Computed values

According to r2SCAN+rVV10, the reaction Al-O + H2O → Al-OH + H-O of one molecule with one Al-O bond in amorphous LaAlO3 (at one 1.76 Å bond picked for a low transition state and for a low product, with the attacked Al bonded to 4 O, and the leaving O to 2 Al and 1 La at angles of 95° and 121° to the bond) (remark: this method missed its lab check on reaction energies; a learned potential made the glass; other bonds change too; the search is unsure in glasses with a metal; the attacked bond doesn't fully break; the energy may include a settling of the glass) has a ΔG of reaction at 25 °C, 1 bar per gas of -1.08 eV, a ΔG of reaction at 400 °C, 1 bar per gas of -0.41 eV and a ΔG of reaction at 900 °C, 1 bar per gas of 0.44 eV.
According to harmonic transition-state theory on rev-vdW-DF2, the reaction Ru(acac)2(CO)2* → Ru(acac)2(CO)* + CO* on Ru(0001) precovered with 3.8 NH per nm² (1.59 nm² cell, acac: acetylacetonate) (remark: this method missed its lab check on clean surfaces' barriers; any barrier to entering the layer is left out; may be too fast, as any rise to the separated fragments isn't counted) has a log10 of the probability of reaction per impinging gas molecule at 300 °C, provided the layer does not block it of 0.0.
According to DFT-PBEsol, the band of the rock of CH3 bonded to Si (the highest in wavenumber of 3 such; 3 modes per cell) at the reacting site after the step SiMe3(NMe2) → SiMe3* + NMe2* on bare α-quartz SiO2(0001) reconstructed with surface Si-O-Si bridges (1.4 nm² cell) (remark: not checked against measurements; the product may have lower forms; rough, from few k-points) has an absolute IR intensity A per cell (E ∥ surface, both directions summed) of 360 km/mol.
According to r2SCAN+rVV10, SiH2(NHtBu)2 adsorbed on bare β-Ga2O3(010) (coverage 0.49 per nm², intact) (remark: not checked against measurements; the surface is metastable, as it has a lower form; at best metastable, as a reacted form is lower in r2SCAN+rVV10; a bond of the surface opens) has an adsorption energy E_ads (negative = exothermic) of -3.50 eV.